Calculated properties

compound & space group & case & method & remark & result & observed \\
\hline
layered hexagonal (held flat) AlN with Ca on 8.33% of the cation sites and Hf on 8.33% of the cation sites & - & clamped to the wurtzite phase's (0001) plane at +3% biaxial strain, one quasi-random Al40Ca4Hf4N48 cell & PBEsol & not checked against measurements & a-axis length 3.307 angstrom; c-axis lattice parameter 4.384 angstrom & - \\
platinum dialuminide (PtAl$_{2}$) & Fm-3m & - & r2SCAN & - & unit cell dimension a 5.906 angstrom & a = 5.922 Å (cubic) \\
cubic rocksalt (B1) ZnO doped with aluminum on 12.5% of the cation sites, charge-balanced by vacancies on 6.25% of the cation sites & - & zero stress, one Zn$_{39}$Al$_{6}$O$_{48}$ special quasirandom structure (SQS) & LDA & - & a-axis length 4.178 angstrom & - \\
zinc blende Al0.75Sc0.25N with Si on 8.33% of the cation sites and C on 8.33% of the anion sites & - & stress-free, one quasi-random Al32Sc12Si4C4N44 cell & r2SCAN & not checked against measurements & a-axis length 4.495 angstrom & - \\
Zn/W co-doped rocksalt GaN with 12.5% Zn and 4.17% W on the cation sites & - & zero stress, one Ga$_{40}$Zn$_{6}$W$_{2}$N$_{48}$ special quasirandom structure (SQS) & PBEsol & not checked against measurements & a-axis length 4.249 angstrom & - \\
layered hexagonal (held flat) ZnO with Y on 8.33% of the cation sites and compensating vacancies on 4.17% of the cation sites & - & stress-free, one quasi-random Zn42Y4O48 cell & r2SCAN & not checked against measurements & a-axis length 3.457 angstrom; c-axis lattice parameter 4.497 angstrom & - \\
rock salt GaN with Zn on 12.5% of the cation sites and Sn on 12.5% of the cation sites & - & stress-free, one quasi-random Ga36Zn6Sn6N48 cell & r2SCAN & not checked against measurements & a-axis length 4.289 angstrom & - \\
Mg/Sn co-doped rocksalt GaN with 25% Mg and 25% Sn on the cation sites & - & zero stress, one Ga$_{24}$Mg$_{12}$Sn$_{12}$N$_{48}$ special quasirandom structure (SQS) & LDA & not checked against measurements & a-axis length 4.320 angstrom & - \\
cubic rocksalt (B1) ZnO doped with silicon on 2.08% of the cation sites, charge-balanced by vacancies on 2.08% of the cation sites & - & zero stress, one Zn$_{46}$SiO$_{48}$ special quasirandom structure (SQS) & r²SCAN+rVV10 & not checked against measurements & a-axis length 4.246 angstrom & - \\